Computed values

orthorhombic CaLa₂Zn₈ (Immm, No. 71); r2SCAN+rVV10; formation energy from the elements -0.3 eV atom⁻¹
brannerite-type CdV2O6 (C2/m); r²SCAN; formation energy from the elements -2.3 eV atom⁻¹
trigonal Ga₃₅BSe₃₆ (P3m1, No. 156); HSE06+D3; formation energy from the elements -0.6 eV atom⁻¹
hexagonal GaTi₃N₂ (P6₃/mmc, No. 194); OFR2; formation energy from the elements -1.5 eV atom⁻¹
alpha-quartz germanium dioxide; r2SCANh; formation energy from the elements -1.8 eV atom⁻¹ [lab value: formation enthalpy = -1.917 eV/atom (hexagonal)]
rhombohedral ordered ZnSe₀.₂₅S₀.₇₅ (R3m, No. 160); r²SCAN; formation energy from the elements -0.9 eV atom⁻¹
triclinic In₁₇Al₆SbO₃₆ (P1, No. 1); r²SCAN; formation energy from the elements -2.2 eV atom⁻¹
tetragonal MgAl₂Te₄ (I4̄, No. 82); r2SCAN+rVV10; formation energy from the elements -0.7 eV atom⁻¹